First-principles data

Crystal, Space group, Method, Theoretical band gap [eV]
Li3AgS2, Ibam, HSE06 hybrid DFT, 3.19
Ti2ReGa, Fm-3m, r2SCAN meta-GGA, 0.00